Calculated properties

Calculations on a missing Ga atom adjacent to Te substituting for As (VGa–TeAs) in gallium arsenide (charge -2, atom: As with 3 Ga at 2.42 Å, 2.2 Å from the defect) with HSE06 ΔSCF on r2SCAN geometries (remark: such values missed their lab check; one k-point can split like atoms by about 0.3 eV) yield a ΔBE(As 3d) vs. defect-free bulk of -1.16 eV.
Calculations on a Zn atom (bonded to 4 O; 2.50 Å from the defect) at interstitial H (charge +1; as a hydroxyl; nearest metals Zn at 2.4 Å, Zn at 2.4 Å, Zn at 2.5 Å, Zn at 2.6 Å and Zn at 2.7 Å) in amorphous In-Zn oxide (In:Zn = 1:5) with LAK on r2SCAN geometries (remark: such values missed their lab check; a learned potential made the glass; includes a lasting rearrangement of the glass) yield a ⁶⁷Zn quadrupole coupling constant (C_Q) of -16.8 MHz.
Calculations on O at an interstitial site adjacent to P substituting for C (O_i–P_C) in 4H-silicon carbide in P63mc, no. 186 (4H polytype, charge 0, spin 1/2, on the quasi-cubic site of C, about C1 symmetry, nucleus: C with 4 Si at 1.87 to 1.89 Å, 4.44 Å from the atom with the most spin) with HSE06 (remark: this charge is never the stable one; probably depends on the cell's size; sensitive to the k-mesh) yield an isotropic ¹³C hyperfine coupling constant of 38.8 MHz, an axial component b of the carbon-13 hyperfine tensor (A∥ = a + 2b) of 0.57 MHz, a site spin magnetisation (Voronoi-cell integration) of 0.012 electrons, a local s-channel spin population (PAW-sphere projection) of 0.005 electrons and a p-projected spin magnetization within the atom's PAW sphere of 0.003 electrons.
With r2SCAN, we obtain for an In atom (bonded to 6 O; 2.86 Å from the defect) at interstitial H (charge -1; as a hydroxyl; nearest metals In at 2.6 Å, Ga at 2.8 Å, In at 2.9 Å, Ga at 3.0 Å and In at 3.1 Å) in amorphous In-Ga-Zn oxide (In:Ga:Zn = 2:3:1) (remark: not checked against measurements; a learned potential made the glass; metals trap two of the electrons, and in HSE06 such forms are almost never as stable as charge +1; includes a lasting rearrangement of the glass; without the cell's charged background, about 0.2 eV higher per unit of positive charge; with the core hole its sign may differ) an initial-state In 1s core-level binding energy shift relative to the In average in the defect-free film of 0.08 eV and an In 1s binding energy shift in the initial-state approximation, relative to the same atom without the defect of -0.06 eV.